Calculated properties

1. In2Au6SnSb (space group No. 25): PET-MAD-S 1.6 (machine-learned potential) shear modulus (Hill average) 16.94 GPa, Young's modulus (Hill average) 47.56 GPa, highest zone-centre vibration of the computed cell 162.8 cm⁻¹, energy of mixing from InAu3Sn and InAu3Sb in the Pmmn structure -1.255 meV/atom, Poisson's ratio (Hill average) 0.404, longitudinal speed of sound in a polycrystal 2.857 km/s
2. Ca2CuGa3Al4 (space group No. 21), substitutional Hg on the Ga site (Hg_{Ga}) (5-fold site), substitution level 1/9: r²SCAN substitution energy 0.2 eV
3. ordered Mg0.25Cd0.75O (space group No. 65), neutral Mg vacancy (V_{Mg}), calculated in a cell of 32 atoms: HSE computed gap between filled and empty levels 0.000 eV, largest spin moment on one atom 0.206 μB
4. θ-Al2O3 (space group No. 12), substitutional Cr on the Al site (Cr_{Al}) (6-fold site), substitution level 1/12: GGA-PBEsol (remark: doubtful: differences from other cells or methods may come from unequal k-meshes, smearings or other settings) largest spin moment on one atom 2.500 μB
5. Sr2NiCuSb2 (space group P-6m2), neutral Sb vacancy (next to 3 Cu), 24-atom cell, from the pure elements: GGA-PBEsol (remark: doubtful) formation energy 3.2 eV
6. InAl4P3Sb2 (space group R3m), (11-20) surface, 4.1 Å film: PET-OMAD-S (machine-learned potential) surface energy 0.6 J/m²
7. Pt3Pd3GeSi2 (space group No. 143), neutral O at an interstitial site (O_{i}), 27-atom supercell, referenced to the pure elements: LAK (remark: doubtful: it includes the strain energy of another functional's geometry) formation energy 0.4 eV
8. In2Ga4P5Sb (space group Cm), neutral In vacancy (next to 4 P), 36-atom cell: r2SCAN0 largest spin moment on one atom 0.374 μB